| Formula | Symmetry | System | Functional | E_surf [J m-2] |
|---|---|---|---|---|
| Y4SnTe4(010) surface | C2/m | 4.3 Å thick layer | PET-MAD-S 1.6 (machine-learned potential) | 0.64 |